Relaxed structures from a DFT study of Ar on Ir's site at the 1/2⟨110⟩ 60° dislocation in Ir (Fm-3m)

They can include metastable forms and reference structures, such as a clean host or a free molecule. Learned potentials proposed many of the starting structures, and made any amorphous part.

The defect in the dipole's cell (ArIr629), relaxed in PBEsol with the first 423 atoms held:
630
Lattice="41.2196 0 -0.6772 1.2199 26.5685 0.7014 0 0 8.1259" pbc="T T T"
Ir 24.336 1.26 -0.314
Ir 26.027 3.374 -0.24
Ir 32.51 5.323 -0.163
Ir 27.737 5.492 -0.171
Ir 22.82 5.698 -0.175
Ir 37.247 5.254 -0.142
Ir 34.148 7.5 -0.118
Ir 38.822 7.468 -0.115
Ir 29.502 7.641 -0.119
Ir 24.94 7.872 -0.109
Ir 20.484 8.04 -0.073
Ir 35.735 9.694 -0.085
Ir 40.367 9.702 -0.11
Ir 31.114 9.81 -0.072
Ir 26.536 10.019 -0.053
Ir 16.011 7.983 0.024
Ir 21.998 10.23 -0.01
Ir 28.119 12.183 -0.007
Ir 23.564 12.403 0.025
Ir 17.475 10.246 0.074
Ir 19.005 12.484 0.07
Ir 25.146 14.57 0.064
Ir 15.953 14.682 0.139
Ir 20.551 14.695 0.09
Ir 22.118 16.889 0.12
Ir 12.946 10.178 0.213
Ir 14.444 12.432 0.158
Ir 11.351 14.57 0.23
Ir 23.715 19.074 0.159
Ir 11.497 7.925 0.259
Ir 9.859 12.287 0.304
Ir 23.893 25.694 0.313
Ir 8.376 9.992 0.387
Ir 5.27 12.09 0.448
Ir 6.76 14.384 0.36
Ir 2.274 7.549 0.544
Ir 6.922 7.704 0.468
Ir 3.773 9.811 0.503
Ir 2.463 0.949 0.604
Ir 3.997 3.19 0.607
Ir 0.762 5.301 0.563
Ir 5.506 5.436 0.586
Ir 0.671 11.952 0.553
Ir 7.292 1.122 0.678
Ir 8.803 3.365 0.669
Ir 10.305 5.602 0.677
Ir 12.145 1.304 0.775
Ir 17.028 1.386 0.948
Ir 13.699 3.519 0.879
Ir 21.9 1.357 1.022
Ir 18.641 3.585 1.041
Ir 23.597 3.489 1.104
Ir 15.245 5.711 1.092
Ir 34.88 5.274 1.2
Ir 39.614 5.263 1.228
Ir 30.131 5.398 1.186
Ir 25.317 5.599 1.183
Ir 20.22 5.746 1.175
Ir 36.484 7.469 1.239
Ir 41.159 7.496 1.235
Ir 31.819 7.558 1.235
Ir 27.206 7.746 1.238
Ir 18.258 8.008 1.315
Ir 22.705 7.995 1.259
Ir 33.421 9.737 1.276
Ir 38.051 9.682 1.26
Ir 28.818 9.905 1.289
Ir 24.265 10.141 1.319
Ir 19.733 10.259 1.379
Ir 25.842 12.299 1.363
Ir 21.284 12.469 1.398
Ir 22.851 14.649 1.43
Ir 5.482 23.209 1.39
Ir 6.988 25.452 1.382
Ir 13.752 7.978 1.495
Ir 15.216 10.219 1.49
Ir 16.726 12.467 1.462
Ir 13.652 14.636 1.533
Ir 18.251 14.704 1.465
Ir 24.428 16.827 1.468
Ir 15.171 16.891 1.512
Ir 19.802 16.921 1.481
Ir 12.038 19.034 1.535
Ir 16.707 19.131 1.51
Ir 21.382 19.122 1.511
Ir 8.789 21.141 1.481
Ir 13.537 21.285 1.504
Ir 18.272 21.353 1.531
Ir 10.291 23.387 1.456
Ir 15.081 23.522 1.514
Ir 11.82 25.629 1.454
Ir 12.154 12.372 1.579
Ir 9.054 14.484 1.645
Ir 10.546 16.768 1.584
Ir 7.398 18.868 1.626
Ir 23.007 21.306 1.554
Ir 24.653 23.467 1.613
Ir 19.867 23.557 1.579
Ir 16.652 25.742 1.564
Ir 21.483 25.749 1.647
Ir 9.222 7.81 1.74
Ir 10.664 10.097 1.656
Ir 7.565 12.187 1.735
Ir 5.95 16.577 1.71
Ir 6.079 9.893 1.807
Ir 4.466 14.286 1.794
Ir 1.602 3.119 1.934
Ir 3.131 5.362 1.928
Ir 4.603 7.618 1.871
Ir 1.461 9.747 1.895
Ir 2.972 12.011 1.86
Ir 4.875 1.031 1.997
Ir 6.399 3.274 1.99
Ir 7.892 5.521 1.958
Ir 9.719 1.218 2.072
Ir 11.224 3.461 2.081
Ir 14.583 1.353 2.225
Ir 19.468 1.397 2.347
Ir 16.165 3.555 2.34
Ir 12.782 5.647 2.277
Ir 24.336 1.26 2.395
Ir 21.138 3.581 2.435
Ir 26.027 3.374 2.469
Ir 32.51 5.323 2.546
Ir 27.737 5.492 2.538
Ir 17.706 5.741 2.507
Ir 22.82 5.698 2.534
Ir 37.247 5.254 2.567
Ir 34.148 7.5 2.59
Ir 38.822 7.468 2.594
Ir 29.502 7.641 2.589
Ir 24.94 7.872 2.6
Ir 20.484 8.04 2.636
Ir 35.735 9.694 2.624
Ir 40.367 9.702 2.598
Ir 31.114 9.81 2.636
Ir 16.011 7.983 2.732
Ir 26.536 10.019 2.656
Ir 21.998 10.23 2.698
Ir 28.119 12.183 2.702
Ir 23.564 12.403 2.733
Ir 4.559 25.355 2.693
Ir 17.475 10.246 2.783
Ir 19.005 12.484 2.778
Ir 25.146 14.57 2.772
Ir 15.953 14.682 2.848
Ir 20.551 14.695 2.799
Ir 17.486 16.921 2.847
Ir 22.118 16.889 2.828
Ir 6.395 21.055 2.807
Ir 11.166 21.22 2.848
Ir 7.888 23.301 2.78
Ir 12.688 23.464 2.837
Ir 9.407 25.544 2.772
Ir 12.946 10.178 2.922
Ir 14.444 12.432 2.867
Ir 11.351 14.57 2.938
Ir 12.857 16.839 2.896
Ir 9.711 18.96 2.923
Ir 14.371 19.093 2.871
Ir 19.045 19.142 2.863
Ir 23.715 19.074 2.867
Ir 15.905 21.333 2.87
Ir 20.639 21.343 2.898
Ir 17.475 23.554 2.904
Ir 14.233 25.7 2.857
Ir 11.497 7.925 2.968
Ir 9.859 12.287 3.013
Ir 8.244 16.68 2.993
Ir 22.258 23.529 2.953
Ir 23.893 25.694 3.022
Ir 19.07 25.762 2.969
Ir 8.376 9.992 3.096
Ir 6.76 14.384 3.069
Ir 5.106 18.754 3.079
Ir 6.922 7.704 3.177
Ir 3.773 9.811 3.212
Ir 5.27 12.09 3.156
Ir 2.463 0.949 3.312
Ir 3.997 3.19 3.316
Ir 0.762 5.301 3.272
Ir 5.506 5.436 3.295
Ir 2.274 7.549 3.253
Ir 0.671 11.952 3.262
Ir 7.292 1.122 3.386
Ir 8.803 3.365 3.377
Ir 10.305 5.602 3.386
Ir 12.145 1.304 3.484
Ir 13.699 3.519 3.587
Ir 17.028 1.386 3.657
Ir 21.9 1.357 3.731
Ir 18.641 3.585 3.749
Ir 23.597 3.489 3.813
Ir 15.245 5.711 3.801
Ir 34.88 5.274 3.908
Ir 39.614 5.263 3.937
Ir 30.131 5.398 3.894
Ir 25.317 5.599 3.892
Ir 20.22 5.746 3.883
Ir 36.484 7.469 3.947
Ir 41.159 7.496 3.944
Ir 31.819 7.558 3.943
Ir 27.206 7.746 3.947
Ir 18.258 8.008 4.023
Ir 22.705 7.995 3.968
Ir 33.421 9.737 3.985
Ir 38.051 9.682 3.968
Ir 28.818 9.905 3.998
Ir 24.265 10.141 4.028
Ir 19.733 10.259 4.088
Ir 25.842 12.299 4.071
Ir 21.284 12.469 4.106
Ir 22.851 14.649 4.139
Ir 5.482 23.209 4.098
Ir 6.988 25.452 4.091
Ir 13.752 7.978 4.203
Ir 15.216 10.219 4.199
Ir 16.726 12.467 4.17
Ir 13.652 14.636 4.241
Ir 18.251 14.704 4.174
Ir 24.428 16.827 4.177
Ir 15.171 16.891 4.221
Ir 19.802 16.921 4.19
Ir 12.038 19.034 4.244
Ir 16.707 19.132 4.218
Ir 21.382 19.122 4.219
Ir 8.789 21.141 4.19
Ir 13.537 21.285 4.213
Ir 18.272 21.353 4.239
Ir 10.291 23.387 4.164
Ir 15.081 23.522 4.222
Ir 11.82 25.629 4.163
Ir 12.154 12.372 4.288
Ir 10.546 16.768 4.292
Ir 7.398 18.868 4.335
Ir 23.007 21.306 4.263
Ir 24.653 23.467 4.322
Ir 19.867 23.557 4.287
Ir 16.652 25.742 4.273
Ir 9.222 7.81 4.449
Ir 10.664 10.097 4.365
Ir 7.565 12.187 4.444
Ir 9.054 14.484 4.353
Ir 5.95 16.577 4.419
Ir 21.483 25.749 4.355
Ir 6.079 9.893 4.516
Ir 4.466 14.286 4.503
Ir 1.602 3.119 4.642
Ir 3.131 5.362 4.637
Ir 4.603 7.618 4.579
Ir 1.461 9.747 4.604
Ir 2.972 12.011 4.569
Ir 4.875 1.031 4.705
Ir 6.399 3.274 4.699
Ir 7.892 5.521 4.667
Ir 9.719 1.218 4.78
Ir 11.224 3.461 4.79
Ir 14.583 1.353 4.933
Ir 16.165 3.555 5.048
Ir 12.782 5.647 4.985
Ir 24.336 1.26 5.103
Ir 19.468 1.397 5.056
Ir 21.138 3.581 5.144
Ir 26.027 3.374 5.178
Ir 27.737 5.492 5.246
Ir 17.706 5.741 5.216
Ir 22.82 5.698 5.243
Ir 32.51 5.323 5.254
Ir 37.247 5.254 5.275
Ir 34.148 7.5 5.299
Ir 38.822 7.468 5.302
Ir 29.502 7.641 5.298
Ir 24.94 7.872 5.308
Ir 20.484 8.04 5.344
Ir 35.735 9.694 5.333
Ir 40.367 9.702 5.307
Ir 31.114 9.81 5.345
Ir 16.011 7.983 5.441
Ir 26.536 10.019 5.365
Ir 21.998 10.23 5.407
Ir 28.119 12.183 5.411
Ir 23.564 12.403 5.442
Ir 4.559 25.355 5.402
Ir 17.475 10.246 5.492
Ir 19.005 12.484 5.487
Ir 25.146 14.57 5.481
Ir 20.551 14.695 5.508
Ir 22.118 16.889 5.537
Ir 6.395 21.055 5.516
Ir 7.888 23.301 5.489
Ir 12.688 23.464 5.546
Ir 9.407 25.544 5.481
Ir 12.946 10.178 5.63
Ir 14.444 12.432 5.576
Ir 11.351 14.57 5.647
Ir 15.953 14.682 5.556
Ir 12.857 16.839 5.605
Ir 17.486 16.921 5.556
Ir 9.711 18.96 5.631
Ir 14.371 19.093 5.58
Ir 19.045 19.142 5.572
Ir 23.715 19.074 5.576
Ir 11.166 21.22 5.557
Ir 15.905 21.333 5.579
Ir 20.639 21.343 5.607
Ir 17.475 23.554 5.613
Ir 14.233 25.7 5.565
Ir 11.497 7.925 5.676
Ir 9.859 12.287 5.722
Ir 8.244 16.68 5.702
Ir 22.258 23.529 5.662
Ir 23.893 25.694 5.73
Ir 19.07 25.762 5.678
Ir 8.376 9.992 5.804
Ir 6.76 14.384 5.778
Ir 5.106 18.754 5.788
Ir 6.922 7.704 5.885
Ir 3.773 9.811 5.921
Ir 5.27 12.09 5.865
Ir 2.463 0.949 6.021
Ir 3.997 3.19 6.024
Ir 0.762 5.301 5.981
Ir 5.506 5.436 6.003
Ir 2.274 7.549 5.961
Ir 0.671 11.952 5.971
Ir 7.292 1.122 6.095
Ir 8.803 3.365 6.086
Ir 10.305 5.602 6.094
Ir 12.145 1.304 6.192
Ir 13.699 3.519 6.296
Ir 17.028 1.386 6.366
Ir 21.9 1.357 6.439
Ir 23.597 3.489 6.521
Ir 18.641 3.585 6.458
Ir 15.245 5.711 6.509
Ir 34.88 5.274 6.617
Ir 39.614 5.263 6.645
Ir 30.131 5.398 6.603
Ir 25.317 5.599 6.6
Ir 20.22 5.746 6.592
Ir 36.484 7.469 6.656
Ir 41.159 7.496 6.652
Ir 31.819 7.558 6.652
Ir 27.206 7.746 6.655
Ir 18.258 8.008 6.732
Ir 22.705 7.995 6.677
Ir 33.421 9.737 6.694
Ir 38.051 9.682 6.677
Ir 28.818 9.905 6.707
Ir 24.265 10.141 6.737
Ir 19.733 10.259 6.796
Ir 25.842 12.299 6.78
Ir 21.284 12.469 6.815
Ir 22.851 14.649 6.848
Ir 5.482 23.209 6.807
Ir 6.988 25.452 6.799
Ir 13.752 7.978 6.912
Ir 15.216 10.219 6.908
Ir 16.726 12.467 6.879
Ir 18.251 14.704 6.882
Ir 24.428 16.827 6.886
Ir 15.171 16.891 6.929
Ir 19.802 16.921 6.899
Ir 16.707 19.132 6.927
Ir 21.382 19.122 6.928
Ir 8.789 21.141 6.899
Ir 13.537 21.285 6.922
Ir 18.272 21.353 6.948
Ir 10.291 23.387 6.873
Ir 15.081 23.522 6.931
Ir 11.82 25.629 6.871
Ir 12.154 12.372 6.997
Ir 13.652 14.636 6.95
Ir 10.546 16.768 7.001
Ir 7.398 18.868 7.043
Ir 12.038 19.034 6.952
Ir 23.007 21.306 6.971
Ir 24.653 23.467 7.03
Ir 19.867 23.557 6.996
Ir 16.652 25.742 6.982
Ir 10.664 10.097 7.074
Ir 9.054 14.484 7.062
Ir 5.95 16.577 7.128
Ir 21.483 25.749 7.064
Ir 9.222 7.81 7.158
Ir 6.079 9.893 7.224
Ir 7.565 12.187 7.153
Ir 4.466 14.286 7.211
Ir 3.131 5.362 7.346
Ir 4.603 7.618 7.288
Ir 1.461 9.747 7.313
Ir 2.972 12.011 7.277
Ir 4.875 1.031 7.414
Ir 1.602 3.119 7.351
Ir 6.399 3.274 7.407
Ir 7.892 5.521 7.376
Ir 9.719 1.218 7.489
Ir 11.224 3.461 7.498
Ir 14.583 1.353 7.642
Ir 12.782 5.647 7.694
Ir 19.468 1.397 7.765
Ir 16.165 3.555 7.757
Ir 21.138 3.581 7.852
Ir 17.706 5.741 7.925
Ir 4.559 25.355 8.11
Ir 6.395 21.055 8.225
Ir 7.888 23.301 8.198
Ir 9.407 25.544 8.19
Ir 12.857 16.839 8.313
Ir 17.486 16.921 8.265
Ir 9.711 18.96 8.34
Ir 14.371 19.093 8.289
Ir 19.045 19.142 8.28
Ir 11.166 21.22 8.266
Ir 15.905 21.333 8.287
Ir 20.639 21.343 8.316
Ir 12.688 23.464 8.254
Ir 17.475 23.554 8.321
Ir 14.233 25.7 8.274
Ir 8.244 16.68 8.411
Ir 22.258 23.529 8.371
Ir 19.07 25.762 8.387
Ir 5.106 18.754 8.497
Ir 29.18 1.051 -0.285
Ir 34.023 0.85 -0.24
Ir 38.846 0.851 -0.171
Ir 35.643 3.049 -0.182
Ir 30.859 3.166 -0.216
Ir 40.431 3.075 -0.124
Ir 37.292 11.893 -0.068
Ir 38.825 14.127 -0.064
Ir 40.342 16.362 -0.091
Ir 41.816 18.602 -0.087
Ir 32.691 11.984 -0.035
Ir 34.264 14.156 -0.003
Ir 29.708 14.355 0.035
Ir 35.829 16.346 0.01
Ir 31.283 16.508 0.074
Ir 26.728 16.739 0.106
Ir 37.322 18.593 0.078
Ir 32.891 18.667 0.114
Ir 28.342 18.904 0.155
Ar 35.212 20.95 0.167
Ir 30.073 21.057 0.216
Ir 25.356 21.24 0.211
Ir 40.347 20.878 0.319
Ir 31.882 23.167 0.294
Ir 27.039 23.386 0.273
Ir 28.716 25.51 0.344
Ir 3.666 16.475 0.438
Ir 37.043 23.045 0.404
Ir 33.574 25.284 0.385
Ir 2.174 14.206 0.509
Ir 41.836 23.084 0.516
Ir 38.52 25.22 0.467
Ir 36.428 0.827 1.141
Ir 31.608 0.941 1.091
Ir 26.76 1.158 1.056
Ir 28.447 3.269 1.126
Ir 38.033 3.044 1.197
Ir 33.255 3.089 1.153
Ir 41.106 14.154 1.247
Ir 34.99 11.922 1.305
Ir 39.59 11.913 1.262
Ir 30.4 12.072 1.333
Ir 36.548 14.107 1.322
Ir 38.085 16.341 1.32
Ir 3.987 20.986 1.344
Ir 2.148 25.291 1.284
Ir 31.984 14.245 1.372
Ir 27.429 14.465 1.404
Ir 33.55 16.399 1.404
Ir 29.015 16.635 1.448
Ir 39.567 18.592 1.361
Ir 35.106 18.52 1.451
Ir 30.634 18.797 1.502
Ir 26.035 18.998 1.514
Ir 38.012 20.829 1.611
Ir 32.404 20.946 1.58
Ir 27.728 21.154 1.566
Ir 29.436 23.29 1.637
Ir 34.247 23.11 1.749
Ir 31.133 25.403 1.712
Ir 26.3 25.61 1.685
Ir 2.842 18.652 1.839
Ir 39.384 23.054 1.809
Ir 36.022 25.166 1.774
Ir 0.055 0.898 1.916
Ir 1.389 16.401 1.872
Ir 40.942 25.255 1.881
Ir 29.183 1.051 2.424
Ir 38.837 0.842 2.538
Ir 34.025 0.853 2.466
Ir 35.642 3.047 2.526
Ir 30.855 3.173 2.493
Ir 1.553 20.937 2.481
Ir 40.42 3.064 2.584
Ir 37.293 11.893 2.642
Ir 38.825 14.125 2.646
Ir 40.34 16.367 2.62
Ir 41.814 18.607 2.621
Ir 32.69 11.985 2.674
Ir 34.264 14.152 2.702
Ir 29.706 14.35 2.743
Ir 35.83 16.331 2.711
Ir 3.069 23.128 2.676
Ir 31.29 16.523 2.785
Ir 26.727 16.738 2.815
Ir 37.322 18.614 2.763
Ir 32.902 18.713 2.837
Ir 28.337 18.899 2.861
Ir 30.059 21.055 2.932
Ir 25.358 21.239 2.917
Ir 34.699 20.801 3.007
Ir 40.351 20.887 3.029
Ir 36.706 22.852 3.025
Ir 31.84 23.182 3.01
Ir 27.031 23.386 2.982
Ir 3.665 16.476 3.147
Ir 33.576 25.283 3.114
Ir 28.717 25.509 3.053
Ir 2.174 14.206 3.218
Ir 41.835 23.092 3.217
Ir 38.458 25.176 3.176
Ir 36.423 0.825 3.849
Ir 31.614 0.927 3.8
Ir 26.759 1.159 3.764
Ir 28.448 3.268 3.834
Ir 38.03 3.045 3.906
Ir 33.252 3.088 3.862
Ir 34.991 11.922 4.012
Ir 39.591 11.91 3.97
Ir 30.4 12.072 4.042
Ir 36.544 14.131 4.03
Ir 41.107 14.152 3.954
Ir 38.084 16.354 4.029
Ir 2.147 25.291 3.991
Ir 31.984 14.246 4.077
Ir 27.429 14.466 4.113
Ir 33.554 16.401 4.111
Ir 35.123 18.509 4.134
Ir 39.566 18.601 4.075
Ir 3.982 20.985 4.054
Ir 29.015 16.635 4.156
Ir 30.627 18.792 4.209
Ir 26.035 18.998 4.221
Ir 32.412 20.939 4.303
Ir 37.941 20.868 4.305
Ir 27.728 21.156 4.278
Ir 29.436 23.292 4.347
Ir 34.361 22.999 4.442
Ir 31.134 25.402 4.425
Ir 26.301 25.61 4.393
Ir 2.842 18.652 4.546
Ir 39.427 23.049 4.507
Ir 36.032 25.179 4.489
Ir 0.059 0.899 4.624
Ir 1.389 16.401 4.58
Ir 40.94 25.256 4.588
Ir 29.183 1.051 5.133
Ir 34.026 0.849 5.175
Ir 38.855 0.856 5.245
Ir 35.643 3.048 5.235
Ir 30.855 3.172 5.201
Ir 1.524 20.941 5.187
Ir 40.427 3.07 5.292
Ir 37.292 11.896 5.347
Ir 40.341 16.365 5.324
Ir 41.818 18.601 5.328
Ir 32.691 11.984 5.382
Ir 38.824 14.127 5.352
Ir 34.263 14.153 5.414
Ir 35.83 16.309 5.428
Ir 3.073 23.125 5.383
Ir 29.709 14.356 5.45
Ir 31.29 16.517 5.493
Ir 26.727 16.738 5.524
Ir 37.315 18.632 5.495
Ir 35.512 20.765 5.464
Ir 32.885 18.682 5.561
Ir 28.339 18.903 5.573
Ir 30.062 21.055 5.63
Ir 25.356 21.238 5.623
Ir 40.366 20.875 5.74
Ir 31.855 23.166 5.712
Ir 27.032 23.386 5.69
Ir 36.902 22.98 5.811
Ir 33.569 25.278 5.811
Ir 28.717 25.509 5.76
Ir 2.174 14.207 5.926
Ir 3.666 16.475 5.855
Ir 41.838 23.092 5.931
Ir 38.49 25.209 5.87
Ir 31.602 0.946 6.506
Ir 26.761 1.158 6.472
Ir 28.445 3.271 6.543
Ir 36.432 0.831 6.557
Ir 38.033 3.045 6.615
Ir 33.256 3.086 6.568
Ir 34.989 11.922 6.722
Ir 39.59 11.911 6.678
Ir 30.399 12.071 6.75
Ir 36.55 14.103 6.743
Ir 41.106 14.153 6.661
Ir 38.082 16.349 6.732
Ir 2.148 25.292 6.699
Ir 31.982 14.238 6.788
Ir 27.429 14.464 6.821
Ir 33.55 16.394 6.823
Ir 35.105 18.488 6.817
Ir 39.569 18.583 6.776
Ir 3.99 20.984 6.766
Ir 29.012 16.633 6.865
Ir 30.626 18.797 6.919
Ir 26.034 18.996 6.93
Ir 37.972 20.83 6.991
Ir 32.378 20.918 6.983
Ir 27.699 21.152 6.987
Ir 34.239 23.099 7.08
Ir 29.425 23.287 7.054
Ir 31.13 25.399 7.134
Ir 26.301 25.61 7.102
Ir 39.395 23.05 7.202
Ir 36.034 25.166 7.194
Ir 0.055 0.898 7.334
Ir 1.389 16.401 7.291
Ir 2.842 18.651 7.255
Ir 40.947 25.254 7.296
Ir 1.525 20.932 7.891
Ir 3.055 23.124 8.088
